CaNiPdP2 (space group I-4m2); DFT-r2SCAN; magnitude of CQ(Ni) 3.40 MHz; maximum nickel nuclear quadrupole resonance (NQR) frequency 1.70 MHz; P-site Vzz 5.22 ×10²¹ V/m²; asymmetry parameter of the electric field gradient at P 0.18
SrPd2SnBi (space group P4/nmm); DFT-r2SCAN; Sr-site Vzz 0.42 ×10²¹ V/m²; asymmetry parameter of the electric field gradient at Sr 0.00; magnitude of CQ(Sr) 3.08 MHz; maximum strontium nuclear quadrupole resonance (NQR) frequency 0.513 MHz; Sn-site Vzz -11.3 ×10²¹ V/m²; asymmetry parameter of the electric field gradient at Sn 0.00
C15 CsBi2; r2SCAN+rVV10; plasma frequency ωp 6.14 eV; RMS Fermi velocity 11.1 ×10⁵ m/s; ρλ 15.1 ×10⁻¹⁶ Ω m²
EuZnPH (space group P63mc); DFT-r2SCAN; absorption cross section per particle volume (C_abs/V) for a small sphere immersed in water, 400 to 700 nm 4.7 μm²/μm³; absorption cross section per particle volume (C_abs/V) for a small sphere immersed in water, 700 to 1350 nm 4.9 μm²/μm³
RuCu2Zn8 (space group C2/m); DFT-r2SCAN; stiffness coefficient c46 2.1 GPa
Na2Cu5Si4O14 (space group P-1); DFT-r2SCAN; mh* (42° from c*) 13 m₀; mh at 24° to the (100) plane normal 39 m₀
Pd13Bi3 (space group Amm2); DFT-r2SCAN; mean atoms-in-molecules (AIM) charge on Pd -0.16 e; mean atoms-in-molecules (AIM) charge on Bi 0.68 e
Zr4PtGa (space group I422); DFT-r2SCAN (remark: metallic, and in good metals electrons carry most of the heat); electronic contribution to the thermal conductivity at 300 K (Wiedemann–Franz law) 7.1 W/m-K; ratio of bulk modulus to shear modulus 5.34; longitudinal speed of sound 4.32 km s⁻¹; transverse acoustic velocity 1.67 km s⁻¹; Debye sound velocity vD 1.90 km s⁻¹; Debye temperature θD 207 K; minimum lattice thermal conductivity 0.57 W/m-K